First-principles data

Crystal & Method & Remark & Result \\
\hline
R-3m PtTe(0001) on P63mc AlN(10-10) & r2SCAN+rVV10 & this method failed a lab check: work of separation & separation work 0.646 J m⁻² \\
monolayer phosphorene on TaSe2 & r2SCAN+rVV10 with HSE06 band edges & this method failed a lab check: a barrier's change between two contacts, against spectra & n-type SBH 1.30 eV; p-type SBH 0.216 eV \\
PtSb(10-10) on a Li2Te(111) substrate, lattice match 2 & r2SCAN+rVV10 & - & shortest interatomic distance across the interface 2.66 Å; interfacial dipole 1.12 eV \\
NaSbO3/PbGe0.75Ti0.25O3 heterostructure on SrTiO3(001) & a dielectric-dependent hybrid + spin-orbit coupling & this method failed a lab check: barrier for electrons & conduction-band offset (PbGe0.75Ti0.25O3 minus NaSbO3) 1.06 eV \\
In2Se3-oct on TeO2 & r2SCAN+rVV10 with HSE06 band edges & - & conduction-band offset (In2Se3-oct minus TeO2) -2.43 eV \\
ScTaO4(110)/Y2Ti2O7(110) interface & r2SCAN+rVV10 with HSE06 band edges & - & valence-band offset (ScTaO4 minus Y2Ti2O7) 0.102 eV; conduction-band offset (ScTaO4 minus Y2Ti2O7) 1.39 eV \\
β-Al0.25Ga1.75O3/β-AlIn0.5Ga0.5O3 on β-Ga2O3(−201) & a dielectric-dependent hybrid + spin-orbit coupling & - & conduction-band offset (β-AlIn0.5Ga0.5O3 minus β-Al0.25Ga1.75O3) 0.132 eV; calculated band gap of β-Al0.25Ga1.75O3 5.25 eV; calculated band gap of β-AlIn0.5Ga0.5O3 5.13 eV \\
YScO3(100)/cubic ZnS(110) interface & r2SCAN+rVV10 with HSE06 band edges & - & valence-band offset (YScO3 minus ZnS) -1.56 eV; conduction-band offset (YScO3 minus ZnS) 1.34 eV \\
NiGa deposited on InAs(110) & r2SCAN with HSE06 band edges & this method failed a lab check: a barrier's change between two contacts on one III–V crystal; this method failed a lab check: a barrier's change between two nitrides or other such compounds on Si or Ge & n-type SBH -0.445 eV; p-type SBH 0.695 eV \\
Au/amorphous ZrO2 gate stack & r²SCAN & a learned potential made the glass & work function of the metal surface exposed by separating the interface 5.14 eV; work of separation with slabs frozen at the interface geometry 0.396 J m⁻² \\
Pt3Au on amorphous ZrO2 & r²SCAN & a learned potential made the glass & work function of the metal surface exposed by separating the interface 5.29 eV; work of separation with slabs frozen at the interface geometry 1.26 J m⁻² \\
InP(111)B on a hexagonal CdS(0001)A substrate & r2SCAN+rVV10 & - & separation work 1.99 J m⁻²; shortest interatomic distance across the interface 2.54 Å; interfacial dipole 0.322 eV \\
P63/mmc Ti(10-11) on Cmcm CaPtO3(110) & r2SCAN+rVV10 & this method failed a lab check: work of separation & separation work 8.48 J m⁻² \\
BaPd(010) on a cubic La(110) substrate, lattice match 4 & r2SCAN+rVV10 & - & separation work 1.04 J m⁻²; shortest interatomic distance across the interface 2.90 Å; contact potential difference (CPD) -0.811 eV \\
Pt(111) on a SnO2(101) substrate & r2SCAN+rVV10 & - & shortest interatomic distance across the interface 2.02 Å; interfacial dipole -0.577 eV \\
CaO2H2(0001) on a ZnGa2O4(111) substrate & r2SCAN+rVV10 & - & separation work 1.66 J m⁻²; shortest interatomic distance across the interface 0.986 Å; interfacial dipole -1.32 eV \\